Computed values

Within DFT (PBEsol), the (0 1 0) HfO8SiTi2 surface (space group Imm2) (9.7 Å thick) is found to have an ionisation energy of 6.99 eV. Within EV93, a neutral N interstitial in WRu2Ni (space group P4/mmm) (32-atom cell) is found to have a density of states N(E) averaged over approximately EF ± 0.4 eV of 0.749 states/eV per atom. Within DFT (LDA), the (101) surface of Ag4Cu (space group I4/m) (10.0 Å film) is found to have an E_vac − EF of 4.45 eV. Neutral interstitial H (H_i) in MoS8Ta2V (space group Pmm2) (24-atom supercell, elemental reference states) was studied in PET-OMat-S (machine-learned potential) (remark: doubtful: it includes the strain energy of another functional's geometry), where its formation energy E_f equals -0.10 eV. A neutral Ge vacancy (V_Ge) (site 2 of 3) in Ge4PdRh3Sr2 (space group P-4m2) (30 atoms per supercell) was studied in hybrid DFT (HSE06), where its density of states N(E) averaged over approximately EF ± 0.4 eV equals 0.498 states/eV per atom. Within DFT (PBEsol), the (1 0 0) Ir2SnU2 surface (space group P4/mbm) (3.8 Å thick) is found to have a magnetic moment of 0.71 μ_B/atom. The (110) surface of TiMoC (space group I41md) (4.5 Å film) was studied in PET-OMat-S (machine-learned potential), where its surface energy per unit area equals 2.63 J/m2. Within DFT (LDA), HfTa3V8 (space group P3m1) is found to have a density of states N(E) averaged over approximately EF ± 0.4 eV of 1.219 states/eV per atom. Within PET-MAD-S 1.6 (machine-learned potential), B3C3Si4Ti10 (space group P2/m) is found to have a VRH shear modulus G of 108.7 GPa, a VRH Young's modulus of 264.9 GPa, an ω_max(Γ) of the simulation cell of 685.2 1/cm, a ΔE_mix vs. R-3m Ti5C3Si2 and R-3m Ti5B3Si2 of -7.025 meV/atom, a Poisson's ratio (Voigt–Reuss–Hill average) of 0.219 and a longitudinal acoustic velocity (polycrystalline average) of 8.443 km/s. Within DFT (r2SCAN), neutral antisite Zn on the Al sublattice (Zn_Al) in AlLaZn (space group C2/m) (24 atoms per supercell) is found to have a density of states N(E) averaged over approximately EF ± 0.4 eV of 0.475 states/eV per atom. Sb on the Co site (Sb_Co) in D019 Co3W (space group P63/mmc) (1-in-18 replacement) was studied in r2SCAN+rVV10 (remark: doubtful: it includes the strain energy of another functional's geometry), where its substitution energy equals 1.64 eV. Within HISS, neutral antisite Al on the Ti sublattice (Al_Ti) (15-fold site) in AlOTi3 (space group Cmcm) (30 atoms per supercell) is found to have a density of states N(E) averaged over approximately EF ± 0.4 eV of 0.388 states/eV per atom. FeO6Sr2Ta (space group P21/c) was studied in r2SCAN-L (remark: not the ground state), where its highest spin moment of any atom equals 4.010 Bohr magnetons. Within DFT (r2SCAN), Pd3Au4Cu (space group C2/m) is found to have an average volume per atom of 15.8 Å3/atom. Cd substituting for In (site 1 of 2) in Pd12CuIn3 (space group P4/mmm) (1 in 6) was studied in DFT (LDA) (remark: doubtful: it includes the strain energy of another functional's geometry), where its substitution energy equals 0.91 eV. Within DFT (PBEsol), the (1 1 0) Cu5Ta surface (space group P4/mmm) (5.7 Å thick) is found to have an E_vac − EF of 4.52 eV. Within optB88-vdW, a neutral Ca vacancy (V_Ca) (site 2 of 2) in Au2Ca2PSb (space group P3m1) (24-atom supercell, elemental reference states) (remark: doubtful: it includes the strain energy of another functional's geometry) is found to have a formation energy E_f of 2.49 eV. Within DFT (r2SCAN), the (0 1 0) CHf4N surface (space group Cmmm) (7.5 Å thick) is found to have an E_vac − EF of 3.49 eV. Within hybrid DFT (HSE06), Be on the Sn site (Be_Sn) in Sr2PbO4-type Cd2O4Sn (1-in-4 replacement) (remark: doubtful) is found to have a computed largest Eg near the Fermi energy of 0.968 eV. Within hybrid DFT (HSE06), a (100) surface slab of BiHfMg (~11 Å slab cut parallel to the {110} planes of the tetragonal parent structure) is found to have a computed energy band gap of 0.00 eV. ordered Zr0.5Ti0.5O2 (space group Pmc21) was studied in hybrid DFT (HSE06), where its average volume per atom equals 12.9 Å3/atom. Within r2SCAN+D3(BJ), a freestanding sheet of Bi4S2Sb2Te7 (space group P1) (1 ML) (remark: doubtful) is found to have an EA of 4.63 eV. A freestanding sheet of GaInSe3 (space group C2/m) (2-layer stack) was studied in EV93, where its ionisation energy equals 5.79 eV. Within DFT (r2SCAN), the (1 1 0) AgAlO2 surface (space group I-42d) (8.7 Å thick) is found to have an EA of 4.66 eV. Within r2SCAN+rVV10, a neutral Cr vacancy (V_Cr) in CCrGaTa (space group P-6m2) (32 atoms per supercell) is found to have a density of states N(E) averaged over approximately EF ± 0.4 eV of 0.399 states/eV per atom, a near-EF spin polarization of 23.37 %, a total spin magnetic moment of the cell of 11.17 Bohr magnetons and a highest spin moment of any atom of 1.937 Bohr magnetons. S substituting for Se (site 5 of 5) in ZrPt3Se5Te3 (space group P3m1) (1 in 15) was studied in DFT (r2SCAN), where its density of states N(E) averaged over approximately EF ± 0.4 eV equals 0.317 states/eV per atom. Ca3Cd4P6Sr (space group Cm) was studied in hybrid DFT (HSE06), where its average volume per atom equals 22.9 Å3/atom. the (1 1 0) Al4Co3Mn surface (space group P4/mmm) (8.0 Å thick) was studied in DFT (PBEsol), where its E_vac − EF equals 4.88 eV. the (0 1 0) Ca3Ga4Ni2 surface (space group C2/m) (8.6 Å thick) was studied in mBEEF, where its computed energy band gap equals 0.00 eV. Within hybrid DFT (HSE06), a neutral Pb vacancy (V_Pb) (site 4 of 4) in HgPb7Te8 (space group Pmmm) (32 atoms per supercell) is found to have a computed largest Eg near the Fermi energy of 0.404 eV and a computed gap between the highest occupied and lowest unoccupied levels of 0.000 eV. Within DFT (PBEsol), the (1 0 0) GeLaORh surface (space group P4/nmm) (6.2 Å thick) is found to have an E_vac − EF of 3.59 eV. Br4I2K2Te (space group C2/m) was studied in hybrid DFT (HSE06), where its average volume per atom equals 39.5 Å3/atom.